Calculated properties

With PBEsol, we obtain for a (001) slab of alpha-cristobalite silica (space group P41212, tetragonal) (7.0 Å slab) an average nearest-neighbor distance of 1.585 Å, a z_max − z_min of the slab's atomic positions of 6.118 Å and a shortest nearest-neighbor distance of 1.524 Å.

With PBE, we obtain for a (110) slab of tetragonal C2HfZr (space group P4/mmm, tetragonal) (9.4 Å slab) an average nearest-neighbor distance of 2.290 Å, a z_max − z_min of the slab's atomic positions of 7.029 Å and a shortest nearest-neighbor distance of 2.229 Å.

Calculations on the (010) surface of CdZnO2 (space group Cm) (8.6 Å film) with PBE yield an average nearest-neighbor distance of 2.006 Å, a z_max − z_min of the slab's atomic positions of 7.055 Å and a shortest nearest-neighbor distance of 1.871 Å.

With PBE+D3(BJ), we obtain for a 2D sheet of tetragonal Bi2Pd (space group I4/mmm, tetragonal) (4 ML) an average nearest-neighbor distance of 2.965 Å, a vertical height h between the lowest and highest atoms of 22.95 Å and an average spacing between neighboring layers of 6.449 Å.

With PBEsol, we obtain for the (10-10) surface of wurtzite HgTe (space group P63mc) (16.0 Å film) an average nearest-neighbor distance of 2.783 Å, a z_max − z_min of the slab's atomic positions of 13.76 Å and a shortest nearest-neighbor distance of 2.710 Å.

With PBE, we obtain for a (11-20) slab of hexagonal tungsten carbide (space group P-6m2, hexagonal) (8.8 Å slab) an average nearest-neighbor distance of 2.139 Å, a z_max − z_min of the slab's atomic positions of 7.099 Å and a shortest nearest-neighbor distance of 2.045 Å.

With PBE, we obtain for a (010) slab of monoclinic AgCs2CuO2 (space group C2/m, monoclinic) (5.9 Å slab) an average nearest-neighbor distance of 2.195 Å, a z_max − z_min of the slab's atomic positions of 3.353 Å and a shortest nearest-neighbor distance of 1.828 Å.

Calculations on a 2D sheet of tetragonal CuO2Sn (space group P4mm, tetragonal) (3 ML) with PBE+D3(BJ) yield an average nearest-neighbor distance of 2.021 Å, a vertical height h between the lowest and highest atoms of 10.22 Å and an average spacing between neighboring layers of 4.340 Å.

With PBEsol, we obtain for a (100) slab of monoclinic bismuth arsenide (BiAs) (space group C2/m, monoclinic) (3.6 Å slab) an average nearest-neighbor distance of 2.728 Å, a z_max − z_min of the slab's atomic positions of 1.643 Å and a shortest nearest-neighbor distance of 2.645 Å.

Calculations on a film with its surfaces parallel to the (110) planes of zinc oxide (ZnO) (roughly 9 Å in thickness, outermost Zn sites occupied by Ni) with PBEsol yield an average nearest-neighbor distance of 2.014 Å, a vertical height h between the lowest and highest atoms of 7.392 Å and a substituent–host nearest-neighbor distance in the film of 1.977 Å.

Calculations on a (11-20) slab of trigonal MgO2Zn (space group P3m1, trigonal) (8.2 Å slab) with PBE yield an average nearest-neighbor distance of 1.943 Å, a z_max − z_min of the slab's atomic positions of 6.642 Å and a shortest nearest-neighbor distance of 1.884 Å.

With PBE, we obtain for a (110) slab of half-Heusler MnNiSb (6.3 Å slab) an average nearest-neighbor distance of 2.507 Å, a z_max − z_min of the slab's atomic positions of 4.412 Å and a shortest nearest-neighbor distance of 2.422 Å.

Calculations on a (111) slab of AuCu3-type LaPd3 (9.6 Å slab) with PBEsol yield an average nearest-neighbor distance of 2.853 Å, a z_max − z_min of the slab's atomic positions of 7.550 Å and a shortest nearest-neighbor distance of 2.829 Å.

Calculations on a (110) slab of orthorhombic AsGa2P (space group Pmc21, orthorhombic) (6.9 Å slab) with PBE yield an average nearest-neighbor distance of 2.362 Å, a z_max − z_min of the slab's atomic positions of 5.253 Å and a shortest nearest-neighbor distance of 2.288 Å.

Calculations on the (11-20) surface of ScGaO3 (space group R3c) (5.2 Å film) with PBEsol yield an average nearest-neighbor distance of 1.927 Å, a z_max − z_min of the slab's atomic positions of 4.351 Å and a shortest nearest-neighbor distance of 1.833 Å.

With PBE, we obtain for the (100) surface of CoAl6 (space group C2/m) (12.9 Å film) an average nearest-neighbor distance of 2.512 Å, a z_max − z_min of the slab's atomic positions of 12.56 Å and a shortest nearest-neighbor distance of 2.395 Å.

Calculations on the (11-20) surface of InAlAsSb (space group R3m) (7.8 Å film) with PBEsol yield an average nearest-neighbor distance of 2.646 Å, a z_max − z_min of the slab's atomic positions of 6.162 Å and a shortest nearest-neighbor distance of 2.458 Å.

With PBEsol, we obtain for a (11-20) slab of hexagonal AgCd (space group P-6m2, hexagonal) (9.0 Å slab) an average nearest-neighbor distance of 2.825 Å, a z_max − z_min of the slab's atomic positions of 7.485 Å and a shortest nearest-neighbor distance of 2.793 Å.

With PBE+D3(BJ), we obtain for a 2D sheet of trigonal BrCdI (space group P3m1, trigonal) (1-layer) an average nearest-neighbor distance of 2.884 Å, a vertical height h between the lowest and highest atoms of 3.321 Å and an a-axis length of 4.131 Å.

With PBE, we obtain for a (001) slab of θ-alumina (11.0 Å slab) an average nearest-neighbor distance of 1.781 Å, a z_max − z_min of the slab's atomic positions of 9.953 Å and a shortest nearest-neighbor distance of 1.719 Å.

Calculations on a (100) slab of tetragonal As2Ga3Sb (space group I-4m2, tetragonal) (4.1 Å slab) with PBEsol yield an average nearest-neighbor distance of 2.449 Å, a z_max − z_min of the slab's atomic positions of 3.682 Å and a shortest nearest-neighbor distance of 2.406 Å.

With PBEsol, we obtain for a (001) slab of monoclinic HfO4Zr (space group P2/c, monoclinic) (5.3 Å slab) an average nearest-neighbor distance of 2.047 Å, a z_max − z_min of the slab's atomic positions of 3.655 Å and a shortest nearest-neighbor distance of 2.029 Å.

With PBEsol, we obtain for a (001) slab of cubic Al12Mo (space group Im-3, cubic) (11.3 Å slab) an average nearest-neighbor distance of 2.685 Å, a z_max − z_min of the slab's atomic positions of 10.02 Å and a shortest nearest-neighbor distance of 2.622 Å.

With PBE, we obtain for a (100) slab of tetragonal BaCuGaP2 (space group I-4m2, tetragonal) (4.0 Å slab) an average nearest-neighbor distance of 2.464 Å, a z_max − z_min of the slab's atomic positions of 5.100 Å and a shortest nearest-neighbor distance of 2.265 Å.

With PBE, we obtain for the (11-20) surface of NiAs-type PtSb (space group P63/mmc) (4.2 Å film) an average nearest-neighbor distance of 2.661 Å, a z_max − z_min of the slab's atomic positions of 2.695 Å and a shortest nearest-neighbor distance of 2.661 Å.

Calculations on a (001) slab of rocksalt rubidium bromide (13.6 Å slab) with PBEsol yield an average nearest-neighbor distance of 3.400 Å, a z_max − z_min of the slab's atomic positions of 10.27 Å and a shortest nearest-neighbor distance of 3.386 Å.

With PBEsol, we obtain for a (100) slab of orthorhombic yttrium manganite (8.4 Å slab) an average nearest-neighbor distance of 1.962 Å, a z_max − z_min of the slab's atomic positions of 7.295 Å and a shortest nearest-neighbor distance of 1.842 Å.

Calculations on a (11-20) slab of trigonal AuCuSn2 (space group P-3m1, trigonal) (8.6 Å slab) with PBE yield an average nearest-neighbor distance of 2.700 Å, a z_max − z_min of the slab's atomic positions of 6.507 Å and a shortest nearest-neighbor distance of 2.667 Å.

With PBEsol, we obtain for a (11-20) slab of hcp yttrium (space group P63/mmc, hexagonal) (7.2 Å slab) an average nearest-neighbor distance of 3.395 Å, a z_max − z_min of the slab's atomic positions of 5.286 Å and a shortest nearest-neighbor distance of 3.355 Å.

With PBEsol, we obtain for the (001) surface of NaO3Cl (space group P21/m) (6.2 Å film) an average nearest-neighbor distance of 1.705 Å, a z_max − z_min of the slab's atomic positions of 5.201 Å and a shortest nearest-neighbor distance of 1.478 Å.

Calculations on a (11-20) slab of trigonal dititanium carbide (space group R-3m, rhombohedral) (7.7 Å slab) with PBE yield an average nearest-neighbor distance of 2.065 Å, a z_max − z_min of the slab's atomic positions of 6.136 Å and a shortest nearest-neighbor distance of 2.014 Å.

Calculations on a film with its surfaces parallel to the (10-10) planes of PtTe (roughly 7 Å in thickness, outermost Te sites occupied by Se) with PBEsol yield an average nearest-neighbor distance of 2.696 Å, a vertical height h between the lowest and highest atoms of 5.342 Å and a substituent–host nearest-neighbor distance in the film of 2.691 Å.